First-principles data

According to PBEsol, monoclinic ordered GaP0.4As0.4Sb0.2 (Cm, no. 8) has a theoretical band-gap energy of 0.50 eV.

According to PBE, orthorhombic CN2NbZr2 (Immm, no. 71) has a theoretical band-gap energy of 0.00 eV.

At the HSE06@PBE level, rhombohedral CaGa2GeO6 (R-3, no. 148) (under 3 GPa pressure) shows a theoretical band-gap energy of 5.54 eV.

According to HSE06, cubic boron arsenide (F-43m, no. 216) (+2.25% shear, axes [110] and [001]) has a theoretical band-gap energy of 1.79 eV. Experiment gives unstrained BAs (zincblende, F-43m) a band gap of 1.82 eV.